DFT results

formula	space group	case	method	remark	result
film of HfO$_{2}$ on SiO$_{2}$-covered Si(110)	-	O atom (bonded to 3 Hf at 2.01 to 2.07 Å; 2.4 Å from the defect's centre; 1.2 Å into the amorphous HfO2 from the SiO2/HfO2 interface nearest the channel's lower face) at interstitial H (charge -1; 0.3 Å into the amorphous HfO2 from the SiO2/HfO2 interface nearest the channel's lower face) in a stack	HSE06 ΔSCF	atoms' shifts narrowly missed their lab check; one small model of the interface	O 1s chemical shift relative to the same atom in the absence of the defect -0.41 eV
BaTiO$_{3}$ (perovskite, 8 f.u. cell, 1 Zn in place of Ba)	-	stress-free, space group P4mm, pseudocubic axes a ≤ b ≤ c	DFT (LDA)	not checked against measurements; includes local shifts around the defects	avg. Ti polar shift ∥ a 0.000 Å; average polar displacement of Ti along b 0.000 Å; mean polar off-centring of titanium along the c axis 0.188 Å
orthorhombic zirconia (ZrO$_{2}$)	Pca2$_{1}$	polar orthorhombic structure, axes b < c < a, in shear on (001) along [010], other stresses relaxed	DFT-r2SCAN	-	Zr-O bond length (most elongated bond of this type) under a shear strain of 8.8% 2.388 Å; Zr-O bond length (most elongated bond of this type) under a shear strain of 9.6% 2.423 Å
the reaction SiH2I2* → SiH2I* + I* on Si-terminated PtSi(011) (axes b < a < c) precovered with 4.4 PF3 per nm²	-	1.58 nm² cell	r²SCAN+rVV10//rev-vdW-DF2	the same calculation in rev-vdW-DF2 missed its lab check on clean surfaces' barriers; the layer rearranges into a lower form than its reference; an adsorbed state may be short-lived; the surface itself rearranges; the layer rearranges into a higher form than its reference, and a lower one may exist; the layer has a lower arrangement that the search missed; the search may have missed a lower arrangement of the layer	activation barrier for the back reaction starting from separately adsorbed products 1.36 eV